DFT results

Within HSE06, the Va_{Mg}-H_{i} complex in MgO (Fm-3m) (charge 0, spin 1/2, about C4v symmetry, nucleus: Mg with 6 O at 2.04 to 2.15 Å, 2.14 Å from the atom with the most spin, mean of 4 alike) (remark: HSE06, which gave the structure, may spread the hole too far) is found to have a ²⁵Mg quadrupolar coupling constant CQ of 3.39 MHz, an EFG asymmetry parameter η of 0.47, a Voronoi spin population of the atom of -0.005 electrons, a net s-electron spin within the atom's projector augmented-wave sphere of -0.001 electrons, a spin-up minus spin-down p occupation in the atom's PAW sphere of -0.001 electrons and a d-orbital spin population in the atom's PAW sphere of -0.001 electrons.